First-principles data

Calculations on a (110)-oriented Li3Cd surface (space group Fm-3m) (13.9 Å film) with PBE yield an electron work function of 3.25 eV.

Calculations on a (110)-oriented rock-salt ZrN surface (space group Fm-3m) (8.1 Å film) with PBE yield an electron work function of 2.81 eV. When ZrN (Fm-3m) is measured, the work function is 3.9 eV.

Calculations on a (001)-oriented α-WSi2 surface (15.7 Å film) with r²SCAN yield an electron work function of 4.60 eV. In the lab, WSi2 (I4/mmm) shows a work function of 4.62 eV.

Calculations on a freestanding sheet of Ta3MoSe5S3 with r²SCAN yield an electron work function of 5.68 eV.